{"formula": "Mn3BC", "sg": "Cmcm", "xc": "DFT-r2SCAN", "D_calc [g/cm³]": 6.51, "energy relative to the most stable decomposition products [meV/atom]": 69, "atomisation energy per atom [eV/atom]": 4.86, "density of states at the Fermi level [per eV per atom]": 0.47}
{"formula": "orthorhombic Mg2(CH2O2N)(BO3)", "sg": "Ama2, No. 40", "xc": "DFT-r2SCAN", "elastic shear modulus [GPa]": 13, "elastic modulus [GPa]": 36}
{"formula": "orthorhombic AlFe2Y2", "sg": "Immm, No. 71", "xc": "DFT-r2SCAN", "maximum magnetic moment on an individual atom [μ_B]": 2.46, "saturation magnetization [T]": 0.00, "Fermi-level spin polarization magnitude [%]": 0.00, "min(E_non-FM) − E_FM [meV per magnetic atom]": -52}
{"formula": "triclinic AuAgCF6", "sg": "P-1, No. 2", "xc": "r2SCAN+rVV10", "D_calc [g/cm³]": 5.81, "energy relative to the most stable decomposition products [meV/atom]": 54, "atomisation energy per atom [eV/atom]": 3.76, "density of states at the Fermi level [per eV per atom]": 0.09}